Computed values

r²SCAN+rVV10//rev-vdW-DF2 gives CpH on the Si/Ti-terminated Ti5Si3(0001) surface (remark: the same calculation in rev-vdW-DF2 missed its lab check; run without spin, with rev-vdW-DF2's change with spin added; the program warned about an electronic state) an adsorption energy, with more negative values meaning stronger binding of -2.37 eV and an energy of formation from CH4(g) and H2(g) of 4.39 eV.

RPBE-D3//r²SCAN+rVV10 predicts that AsH3 on Si(111) whose top Si atoms each carry one CH3 (0.87 intact molecules per nm²) (remark: not checked against measurements) has an Ead (negative values indicate attraction to the surface) of -0.16 eV.

rev-vdW-DF2 gives the elementary step CCCC* → CCC* + C* on the Al-terminated (110) surface of γ-phase TiAl (remark: this method missed its lab check; the surface itself rearranges) an Ea from the adsorbed reactant of 0.93 eV.

HSE06 predicts that interstitial O next to interstitial O in alpha-Al2O3 (space group R-3c) (in its lowest form at each charge) (remark: the supercell may bias an open shell's anisotropy; not checked against measurements) has a minimum eigenvalue of the elastic dipole tensor P(q = +2), electron chemical potential at the VBM (positive for a defect that expands the host) of 28.1 eV, a middle eigenvalue of the elastic dipole tensor, charge state +2, EF at the valence band maximum (positive for lattice expansion) of 34.1 eV and a P_max(q = +2, EF = E_VBM), largest eigenvalue of the elastic dipole tensor (positive = expansion) of 48.3 eV.

HSE06 on r²SCAN geometries predicts that an In atom (bonded to 4 O; to 5 O without the defect; 2.83 Å from the defect) at an O vacancy holding one H (charge +1; as H on metal; the missing O was bonded to 3 In and 1 Zn; nearest metals In at 1.8 Å, In at 2.5 Å, In at 2.8 Å, In at 2.9 Å and Zn at 3.0 Å) in amorphous InGaZnO4 with a low mass density of 5.53 g cm⁻³ (remark: such values missed their lab check, which had only other elements; a learned potential made the glass; the sign means little, as η is near 1) has a QCC C_Q for In-115 of -199 MHz.

DLPNO-CCSD(T)/CBS//B3LYP-D4 plus ωB97M-V/SMD solvation gives the aqueous reaction H2SO4 + Si(OH)3(OSiH3) → Si(OH)3(OS(O)2(OH)) + SiH3(OH) (undissociated molecules at 1 mol/L in pure water, no explicit solvent) (remark: checked against only a few measurements) a Gibbs free energy change for the reaction at 25 °C of 20.1 kJ/mol.

r²SCAN on r²SCAN+rVV10 geometries predicts that a C atom (bonded to 3 H and C; C-C 1.53 Å; one of 2 alike) of intact adsorbed AlEt3 on adsorbate-free CoSi2(111) cut to expose an intact Si-Co-Si sandwich layer (surface concentration Γ = 0.91 nm⁻²) (remark: at best metastable, as a reacted form is lower) has a ground-state QTAIM charge of C of 0.02 e, a Bader charge on core-ionised C, counting the hole's positive charge of -1.08 e, a core-hole-induced increase in the adsorbate's Bader electron count (overestimates CT) of 0.35 and a range of initial-state C 1s core-level shifts among like atoms (max − min) of 0.22 eV.

PBE0-D3(BJ) on r²SCAN+rVV10 geometries predicts that the reaction P=O + H2O → P(OH)-OH of one molecule with one P=O bond in PSG with a cation fraction P/(P + Si) of 1/9 (model Si32P4O74) (lowest located in a site search for this bond type) (remark: the same calculation in r2SCAN+rVV10 missed its lab check on reaction energies; the glass is a bond-switching model) has an overall reaction energy from the free gas molecule and guest-free glass to the product (negative if downhill) of -0.05 eV.

BEEF-vdW on rescaled rev-vdW-DF2 geometries predicts that the W(110) slab with a single Mn-for-W substitution at 4.4 Å depth (remark: the same calculation in rev-vdW-DF2 missed its lab check on pure metals) has a formation energy of substitutional Mn with respect to an isolated Mn atom and elemental solid W of -2.77 eV.

r²SCAN+rVV10//rev-vdW-DF2 gives the reaction SiHF2* → SiHF* + F* on Mo/Si-terminated tetragonal MoSi2(110) (remark: not checked against measurements) a reaction energy E_rxn, non-interacting separate adsorbates of 0.35 eV.

ωB97M-V/SMD//B3LYP-D4 predicts that Hf-O bond breaking by acid hydrolysis (H3O⁺, aqueous) in the Hf(OH)2F-OHf(OH)3 cluster model of HfO2 (extra explicit H2O: 3, etchant: 1 mol/L, reaction type: hydrolysis) (remark: this method missed its lab check; the metal has fewer neighbors than in many solids, so may react far more easily than its film; the metal may hold too few waters; ωB97M-V's barriers on metals are below measured ones; forms with a further bridge, which can be much lower, were left out) has a Gibbs free energy barrier at 25 °C (largest rise from the reactants or any preceding minimum) of 66.1 kJ/mol and a log₁₀(k_TST/s⁻¹) per bond (25 °C, [etchant] = 1 M) of 1.2.

LAK + Landauer transport gives the fcc Ir(111) / 1 atomic plane of rock-salt TiN(001) / fcc Ir(111) junction (listed from the bottom up, matched at 16:11:16 surface cells, strained by up to 2.4%, each crystal's close-packed rows turned from the last one's by 4° then 4°, the two leads aligned) (remark: the same calculation in r2SCAN missed its lab check on sharp joins of pure metals; an idealized interface) an area-specific resistance of 1.45 fΩ m², a R̄ of 73.1 % and a Landauer conductance per unit area of 0.5043 ×10¹⁵ S/m².

r2SCAN predicts that an O atom (bonded to 1 In, 1 Ga and 2 Zn; 3.17 Å from the defect) at interstitial H (charge +1; as a hydroxyl; nearest metals Zn at 2.4 Å, In at 2.4 Å, Zn at 2.5 Å, Zn at 2.7 Å and Zn at 2.7 Å) in amorphous In-Ga-Zn oxide (In:Ga:Zn = 1:3:2) (remark: not checked against measurements; a learned potential made the glass; without the cell's charged background, about 0.2 eV higher per unit of positive charge; with the core hole its sign may differ) has an initial-state O 1s binding energy relative to the average for oxygen in the defect-free film of 0.17 eV and a defect-induced initial-state shift in the O 1s binding energy of the same atom of 0.32 eV.

scalar-relativistic r²SCAN gives a two-atom system of uncharged Si and V in free space (energetically lowest electronic state obtained) an E(HOMO) at a distance of 1.6 Å of -4.33 eV, an E(HOMO) at a distance of 1.8 Å of -4.58 eV and an E(HOMO) at a distance of 2 Å of -4.55 eV.

r²SCAN+rVV10 predicts that initially bare Al(111), after adsorbing 4.8 Cl per nm² (0.83 nm² cell) (remark: a rebuilt layer, which a real surface needn't reach) has a number of cleaved back bonds in the supercell of 9.

r²SCAN+rVV10 predicts that EtCOOH adsorbed on bare Cu2O(111) (0.81 intact molecules per nm²) has a deformation energy of the surface of 0.44 eV, an E(adsorbate in adsorbed geometry) − E(relaxed free adsorbate) of 0.32 eV, an E_int between the deformed adsorbate and surface of -2.41 eV and a nonlocal correlation contribution to the adsorption energy (dispersion) of -0.27 eV.